Computed values

compound; symmetry; system; method; remark; E_form [eV]
hexagonal InCu6Ag; P-6m2; neutral missing Cu atom (site 1 of 2), 24-atom supercell, elemental reference states; r²SCAN; -; 0.69
monoclinic Zn2CaRb2S4; C2/m; neutral native Rb interstitial, 36-atom supercell, elemental reference states; r²SCAN; doubtful; 2.43
monoclinic SnGe5Si8; Cm; neutral missing Si atom (site 5 of 8), 28-atom supercell, elemental reference states; r2SCAN+SOC; doubtful: it includes the strain energy of another functional's geometry; 1.97
tetragonal InPd6Sb; P4/mmm; neutral antisite In on the Sb sublattice, 32-atom supercell, elemental reference states; MACE-MPA-0 (machine-learned potential); -; -0.16
cubic AlWTi2; Fm-3m; neutral missing W atom, 32-atom supercell, elemental reference states; PET-OMat-S (machine-learned potential); -; 0.83
hexagonal MoNbCN; P-6m2; neutral antisite Nb on the Mo sublattice, 32-atom supercell, elemental reference states; BEEF-vdW; doubtful: it includes the strain energy of another functional's geometry; -0.77
rhombohedral AlZn3ScO6; R3m; neutral missing O atom (site 2 of 6), 33-atom supercell, elemental reference states; PBEsol; -; 3.84
monoclinic Zn2CuRu; C2/m; neutral missing Ru atom, 36-atom supercell, elemental reference states; SevenNet-l3i5 (machine-learned potential); -; 1.09
tetragonal PdIr2Si2; P4/mbm; neutral missing Si atom, 40-atom supercell, elemental reference states; PET-OMat-S (machine-learned potential); -; 2.01
tetragonal InIr4Sr2Ge3; P-4m2; neutral antisite Ge on the Ir sublattice (site 1 of 3), 30-atom supercell, elemental reference states; r2SCAN+SOC; doubtful: it includes the strain energy of another functional's geometry; 1.77
Hf3Se2; -; neutral Se vacancy in a sheet, 20-atom cell, Hf-rich; MACE-MPA-0 (machine-learned potential); -; 1.39
cubic Pd3Sb2S2; I213; neutral missing S atom, 28-atom supercell, elemental reference states; PBEsol; -; 1.22
triclinic Al7Zn4Y3; P-1; neutral missing Zn atom (9-fold site), 28-atom supercell, elemental reference states; PBEsol; -; 1.20
orthorhombic Ca5Si2Bi; Fmmm; neutral antisite Ca on the Bi sublattice, 32-atom supercell, elemental reference states; PBEsol; -; 4.23
orthorhombic ordered InP0.875As0.125; Pmmm; neutral missing In atom (site 3 of 4), 32-atom supercell, elemental reference states; SevenNet-0 (machine-learned potential); -; 1.29
monoclinic Sc6Sb2As3Te; C2/m; neutral missing Sc atom (next to 3 As and 3 Sb), 36-atom supercell, elemental reference states; HSE06; doubtful: it includes the strain energy of another functional's geometry; 3.88